Simulation summary

tetragonal Ag2BaSiTe4 (space group I-42m), temperature: 300
functional: PET-OMAD, anharmonic (SCPH), static frequency at 300 K (on a structure that the potential relaxed and DFT didn't)
static frequency of the lowest-lying zone-centre optic mode at 300 K by SCPH with a machine-learning interatomic potential: -15 cm-1

cubic ErMg2Na (space group Fm-3m)
functional: GGA-PBEsol
remark: 4f levels left out
theoretical bandgap: 0.00 eV

tetragonal Na4O5U (space group I4/m), temperature: 300
functional: Boltzmann equation in PET-OMat, on a structure that the potential relaxed and DFT didn't
MLIP-BTE fraction of phonon thermal conductivity arising from intermode tunneling at 300 K: 7 %
fractional four-phonon scattering rate Γ4/Γ_tot of heat-carrying phonons at 300 K from the Boltzmann transport equation (BTE) using an ML interatomic potential: 11 %
κ-weighted median phonon MFP (MLIP, BTE, 300 K): 40.2 nm

AsOBr (space group P21)
functional: evGW0 from PBE
minimum direct band gap (evGW0): 3.73 eV